First-principles data

- OH-terminated amorphous SiO2 (4.1 OH nm⁻²), dichlorobis(cyclopentadienyl)hafnium adsorbed on a full inhibitor layer of bis(dimethylamino)dimethylsilane (bound by SiMe2(NMe2)2 + H* → SiC4H12N* + C2H7N; 2.1 per nm²), cell footprint 1.45 nm², gas pressure set to 10 Pa: transition-state theory on ωB97M-V//r²SCAN+rVV10 (remark: not checked against measurements; one patch of a glass that a learned potential made; the slab has a lower form; with estimated vibrations) log10 of the equilibrium fractional coverage by the intact molecule at 250 °C, ignoring reactions -5.1
- non-crystalline Si3N4 with 4.3 surface NH2 and 4.3 surface NH per square nanometer, tricarbonyl(2,3-dimethylbutadiene)ruthenium adsorbed on a full inhibitor layer of acetic acid (bound by AcOH + NH2* → C2H3O2* + NH3; 4.3 per nm²), cell footprint 1.16 nm², gas pressure set to 10 Pa: transition-state theory on rev-vdW-DF2//r²SCAN+rVV10 (remark: not checked against measurements; one patch of a glass that a learned potential made; the slab has a lower form; with estimated vibrations) log10 of the equilibrium fractional coverage by the intact molecule at 250 °C, ignoring reactions -9.5
- bare Ru(0001), AlCl3 adsorbed on a full inhibitor layer of (dimethylamino)trimethylsilane (bound by SiMe3(NMe2) → SiC5H14N* + ½ H2; 1.9 per nm²), 1.57 nm² cell, gas at 10 Pa: transition-state theory on optB88-vdW//r²SCAN+rVV10 (remark: not checked against measurements; the inhibitors move aside, over an unknown barrier; with estimated vibrations) log10 of the equilibrium fractional coverage by the intact molecule at 250 °C, ignoring reactions 0.0
- W (110), bare, HfCl4 adsorbed on a full inhibitor layer of bis(dimethylamino)dimethylsilane (bound by SiMe2(NMe2)2 → SiC4H12N* + C2H6N*; 1.3 per nm²), cell footprint 1.48 nm², gas pressure set to 10 Pa: transition-state theory on rev-vdW-DF2//r²SCAN+rVV10 (remark: not checked against measurements; it binds more strongly between the inhibitors; rates may be too high at low temperature; with estimated vibrations) log10 of the equilibrium fractional coverage by the intact molecule at 250 °C, ignoring reactions -10.0
- OH-terminated amorphous HfO2 (6.7 OH nm⁻²), tetrakis(dimethylamido)hafnium adsorbed on a full inhibitor layer of pyrrole (bound by pyrrole + OH* → C4H4N* + H2O; 3.3 per nm²), cell footprint 1.19 nm², gas pressure set to 10 Pa: transition-state theory on rev-vdW-DF2//r²SCAN+rVV10 (remark: not checked against measurements; one patch of a glass that a learned potential made; with estimated vibrations) log10 of the equilibrium fractional coverage by the intact molecule at 250 °C, ignoring reactions -8.0
- bare Cu(111), diethyl disulfide adsorbed, 0.88 nm² cell, gas at 10 Pa: transition-state theory on rev-vdW-DF2//r²SCAN+rVV10 (remark: this method missed its lab check on desorption; crowded by its periodic images) log10 of the equilibrium fractional coverage by the intact molecule at 250 °C, ignoring reactions -2.8
- OH-terminated amorphous Al2O3 (7.2 OH nm⁻²), bis(ethylcyclopentadienyl)ruthenium adsorbed on a full inhibitor layer of acetic acid (bound by AcOH + OH* → C2H3O2* + H2O; 5.4 per nm²), less one molecule per cell,, cell footprint 1.11 nm², gas pressure set to 10 Pa: transition-state theory on optB88-vdW//r²SCAN+rVV10 (remark: not checked against measurements; one patch of a glass that a learned potential made; the reference layer relaxed to a lower form; the slab has a lower form; with estimated vibrations) log10 of the equilibrium fractional coverage by the intact molecule at 250 °C, ignoring reactions -4.0